A neutral H interstitial in Sr2InAl7 in C2 (30-atom cell, from the pure elements) was studied in PBEsol+D3(BJ) (remark: doubtful: it includes the strain energy of another functional's geometry), where its defect formation energy equals 0.16 eV.
Within LDA, neutral S_{Zr} in a sheet of ZrS₂ (36-atom cell, Zr-rich) is found to have a defect formation energy of 8.48 eV.
Within GGA-PBE, neutral Te_{Nb} in TaNbS₂Te₂ in P-6m2, #187 (24-atom cell, from the pure elements) (remark: doubtful: it includes the strain energy of another functional's geometry) is found to have a defect formation energy of 5.32 eV.
Neutral V_{Ge} (site 1 of 2) in ordered Ge₀.₃Si₀.₇ in Imm2, #44 (30-atom cell, Si-rich) was studied in SevenNet-0 (machine-learned potential), where its defect formation energy equals 2.42 eV.
Within MACE-MPA-0+D3(BJ) (machine-learned potential), neutral V_{S} (site 3 of 3) in ordered MoS₁.₅Se₀.₅ in P3m1, #156 (24-atom cell, from the pure elements) is found to have a defect formation energy of 3.16 eV.
Within GGA-PBE, a neutral S interstitial in ZrSiS in P4/nmm (under -2.4% of biaxial strain in the (001) plane, 24-atom cell, from the pure elements) (remark: doubtful: it includes the strain energy of another functional's geometry) is found to have a defect formation energy of 5.96 eV.
Neutral Oᵢ in ordered Ti₀.₅Zr₀.₅N in P4/mmm, #123 (32-atom cell, from the pure elements) was studied in r²SCAN, where its defect formation energy equals -0.42 eV.
Within MACE-MPA-0 (machine-learned potential), neutral V_{Al} in Cu₂GaAlO₄ in C2/m, #12 (under +2.4% of biaxial strain in the (10-10) plane, 32-atom cell, from the pure elements) is found to have a defect formation energy of 8.82 eV.
A neutral Ni vacancy in L11 NiCu in R-3m (32-atom cell, Cu-rich) was studied in GGA-PBEsol, where its defect formation energy equals 1.70 eV.
Neutral V_{In} in ordered In₀.₅Ga₀.₅P in P3m1, #156 (36-atom cell, from the pure elements) was studied in r²SCAN, where its defect formation energy equals 4.29 eV.
A neutral As vacancy (next to 4 In) in In2Al2PAs3 in R3m (32-atom cell, from the pure elements) was studied in revPBE (remark: doubtful: it includes the strain energy of another functional's geometry), where its defect formation energy equals 1.50 eV.
Neutral As_{Nb} in NbAs₂ in C2/m, #12 (36-atom cell, As-rich) was studied in GGA-PBEsol (remark: doubtful: it includes the strain energy of another functional's geometry), where its defect formation energy equals 2.00 eV.